{"compound": "disordered RuO2 adlayer on Ru(0001) with surface OH coverage of 3.8 per nm² (model of native RuOx on Ru)", "system": "inhibitor layer of bis(dimethylamino)dimethylsilane (bound by SiMe2(NMe2)2 + H* → SiC4H12N* + C2H7N), surface cell area 1.57 nm²", "method": "RPBE//r2SCAN+rVV10", "remark": "r2SCAN+rVV10 missed its lab check on layers' densities and losses; its electronic state is in doubt; one patch of a glass that a learned potential made", "saturation coverage, until sites run out or further molecules gain over 1.3 eV less than the first [molecules per nm²]": 1.9}
{"compound": "C", "space_group": "Fd-3m", "system": "Li on C's site, in its lowest form at each charge", "method": "r2SCAN", "remark": "the spin is unsure", "defect relaxation volume for q = 0 [Å³]": 5.8, "lower bound over defect orientations of the formation energy change per unit tensile biaxial strain in the (001) plane, defect charge 0 [meV/%]": -293, "maximum dE_f/dε over defect orientations for biaxial tensile strain in the (001) plane, charge state 0 [meV/%]": -293, "strain sensitivity of the defect formation energy under [110] uniaxial tensile stress, signed minimum over orientations (q = 0) [meV/%]": -151, "strain derivative of the defect formation energy for uniaxial stress along [110] (tensile strain positive), charge state 0, maximum over defect orientations [meV/%]": -138}
{"compound": "beta-N4Si3", "system": "defect pair of a P substitutional on Si and a P substitutional on Si (P_Si–P_Si), charge -1, spin 1/2, about C1 symmetry, nucleus: P with 2 N at 1.73 to 1.76 Å, part of the defect and with the most spin", "method": "HSE06", "remark": "this charge is never the stable one; the isotropic part lacks core polarization", "isotropic hfcc a(³¹P) [MHz]": 328, "³¹P anisotropic hyperfine coupling constant b (A∥ = a + 2b) [MHz]": 263}
{"compound": "formation of the PO(OH)⁺/O⁻ ion pair in electron collisions with free PO2(OH) molecules", "method": "ωB97M-V//ωB97X-D3(BJ)", "remark": "not checked against measurements", "minimum energy thermochemically required for the reaction at 0 K [eV]": 14.35}
{"compound": "adsorbed SiHCl3 on the silicon-terminated (210) surface of HfSi (indexed with b < c < a)", "method": "detailed balance with unit sticking on optB88-vdW//rev-vdW-DF2", "remark": "the same calculation in rev-vdW-DF2 missed its lab check on binding energies; some starts fell apart, so it may be short-lived", "desorption rate constant at 200 °C, log10(k/s⁻¹)": -0.9, "desorption rate constant at 300 °C, log10(k/s⁻¹)": 2.1, "desorption rate constant at 400 °C, log10(k/s⁻¹)": 4.2}
{"compound": "Ne + Cu system (two neutral atoms in free space)", "system": "lowest-energy state found, with respect to the isolated atoms", "method": "scalar-relativistic MP2", "remark": "not checked against measurements; less sure, as one determinant describes the pair poorly; far from CCSD(T), as second order isn't enough", "E_int at R = 1.4 Å [eV]": 7.725}
{"compound": "a-InGaZnO4 at a low density of 4.75 g/cm³", "system": "O atom (neighbours Ga at 1.84 Å (which has 4 O), Zn at 2.02 Å (4 O), In at 2.09 Å (6 O)), sample 3, generated by quenching, no defect introduced, smeared by 1 eV, energy axis anchored to the peak position measured for ZnO", "method": "r2SCAN with a full core hole", "remark": "not checked against measurements; a learned potential made the glass", "O K-edge XANES peak height (absolute cross section, peak 1 of 4) [Mb]": 0.82, "σ_abs at O K-edge peak 2 of 4 [Mb]": 0.93, "maximum cross-section of the 3rd of 4 peaks in the O K-edge absorption spectrum [Mb]": 0.58, "absolute height of the 4th of 4 oxygen K-edge XAS peaks [Mb]": 0.44}
{"compound": "gaseous RuOCl3", "system": "name: trichlorooxoruthenium", "method": "ωB97M-V//ωB97X-D3(BJ)", "spin multiplicity of the ground state": 2}
{"compound": "bare (0001) face of ruthenium", "system": "H2 adsorbed on a full inhibitor layer of ethanol (bound by EtOH → C2H5O* + ½ H2; 5.7 per nm²), surface cell area 1.57 nm²", "method": "RPBE//r2SCAN+rVV10", "remark": "r2SCAN+rVV10 missed its lab check on layers' densities and losses; includes a rearrangement of the surface; the adsorbed molecule has a nearly broken bond", "molecular adsorption energy (negative if bound) [eV]": 0.34}
{"compound": "gaseous MoCl2Br⁻", "system": "quintet, anion of: bromodichloromolybdenum", "method": "ωB97X-D3(BJ)", "net Hirshfeld charge on the Mo atom [e]": 0.27, "min. signed Hirshfeld charge on one Cl atom [e]": -0.43, "highest q_Hirshfeld among the Cl atoms [e]": -0.40, "net Hirshfeld charge on the Br atom [e]": -0.44, "Hirshfeld spin on Mo": 3.57, "minimum Hirshfeld atomic spin population ρs(Cl)": 0.14}
{"compound": "anatase phase of TiO2", "system": "(001) film strained 50% of the way to the lattice of LaNiO3, space group I41/amd, the ideal anatase cell's axes a ≤ b, single domain at 0 K and fixed strain", "method": "PBEsol", "remark": "the same calculation in r2SCAN+rVV10 missed its lab check", "isotropic average of the static dielectric tensor": 55.8, "total (electronic + ionic) out-of-plane dielectric constant": 29.5, "static dielectric constant along a": 69.0, "static εr along b": 69.0, "static permittivity parallel to the c axis": 29.5}
{"compound": "gas-phase dissociative electron attachment e⁻ + CH2C≡CH → CHCCH + H⁻", "system": "parent molecule: propargyl radical", "method": "CCSD(T)//ωB97X-D3(BJ)", "remark": "not checked against measurements", "minimum energy thermochemically required for the reaction at 0 K [eV]": 3.43}